First-principles data

CrF3(01-12) at its fivefold site, reaction Cr(CH3)2* + F* → Cr vacancy + CrF(CH3)2(g) at a top Cr atom (originally bonded to 5 F), 1.27 nm² cell / r2SCAN+rVV10 (remark: not checked against measurements; a state may be metastable; includes a rearrangement of the surface) / energy to desorb the etch product: 5.05 eV
β-phase ZrF4(100), reaction Zr(acnac)2* + 2 F* → Zr vacancy + ZrF2(acnac)2(g) (acnac = 4-iminopent-2-en-2-olate) at a top Zr atom (originally bonded to 6 F), 1.54 nm² surface cell / ωB97M-V//r2SCAN+rVV10 (remark: not checked against measurements; a state may be metastable; crowded by its periodic images) / energy to desorb the etch product: 4.16 eV
fluorinated monoclinic ZrO2(-111) surface at a F coverage of 18.0 nm⁻², reaction Zr(CH3)4* → Zr vacancy + Zr(CH3)4(g) at a top Zr atom (originally bonded to 6 F; already out on the surface, 6.4 Å from its lattice site), 1.33 nm² cell of a rebuilt version of the surface / r2SCAN+rVV10 (remark: not checked against measurements; the surface has many rebuilt forms, and lower ones may exist; the surface is metastable, as it has a lower form) / energy to desorb the etch product: 1.65 eV
GaF3(01-12), fivefold site, reaction Ga(OiPr)3* → Ga vacancy + Ga(OiPr)3(g) at a top Ga atom (originally bonded to 5 F), 2.01 nm² surface cell / r2SCAN+rVV10 (remark: not checked against measurements; a state is an ion pair, not a neutral adsorbed molecule; a state may be metastable) / energy to desorb the etch product: 4.92 eV
(110) CuCl surface, reaction CuI* → Cu vacancy + CuI(g) at a top Cu atom (originally bonded to 3 Cl), 1.60 nm² surface cell / HSE06-D3(BJ)//r2SCAN+rVV10 (remark: not checked against measurements; the whole slab distorted, so it may not be the real surface) / energy to desorb the etch product: 3.14 eV
NiF2(110), reaction Ni(py)* + 2 F* → Ni vacancy + NiF2(py)(g) (py = pyridine) at a top Ni atom (originally bonded to 5 F), 1.20 nm² cell / RPBE//r2SCAN+rVV10 (remark: not checked against measurements) / energy to desorb the etch product: 2.69 eV
(110) ZnF2 surface, reaction Zn(acnac)2* → Zn vacancy + Zn(acnac)2(g) (acnac = 4-iminopent-2-en-2-olate) at a top Zn atom (originally bonded to 5 F), 1.65 nm² surface cell / r2SCAN+rVV10 (remark: not checked against measurements; a state may be metastable) / energy to desorb the etch product: 3.15 eV
(001) SnF4 surface, reaction Sn(acnac)2* + 2 F* → Sn vacancy + SnF2(acnac)2(g) (acnac = 4-iminopent-2-en-2-olate) at a top Sn atom (originally bonded to 6 F), 1.65 nm² surface cell / ωB97M-V//r2SCAN+rVV10 (remark: not checked against measurements) / energy to desorb the etch product: 4.33 eV
adsorbate-free CoO(100), reaction Co(acnac)2* + 2 H* (on O) → Co vacancy holding 2 H + Co(acnac)2(g) (acnac = 4-iminopent-2-en-2-olate) at a top Co atom (originally bonded to 5 O), 1.42 nm² surface cell / r2SCAN+rVV10 (remark: not checked against measurements; a structure isn't fully relaxed; another spin state is close in energy) / energy to desorb the etch product: 2.50 eV
(110) MgF2 surface, reaction Mg(N2H4)* + 2 F* → Mg vacancy + MgF2(N2H4)(g) at a top Mg atom (originally bonded to 5 F), 1.58 nm² surface cell / ωB97M-V//r2SCAN+rVV10 (remark: not checked against measurements) / energy to desorb the etch product: 6.71 eV
β-ZrF4(100) with one added ZrF4 unit, reaction Zr(OiPr)* + 3 F* → ZrF3(OiPr)(g) at the added Zr atom (originally bonded to 6 F), 1.54 nm² cell / RPBE//r2SCAN+rVV10 (remark: not checked against measurements) / energy to desorb the etch product: -0.64 eV
fluorinated rutile SnO2 (110) facet with 9.3 × 10¹⁴ F atoms/cm², reaction Sn(Me2amd)* + 3 F* → Sn vacancy + SnF3(Me2amd)(g) (Me2amd = N,N'-dimethylacetamidinate) at a top Sn atom (originally bonded to 5 O and 1 F), 1.29 nm² surface cell / RPBE//r2SCAN+rVV10 (remark: not checked against measurements; sensitive to the slab's thickness) / energy to desorb the etch product: 1.21 eV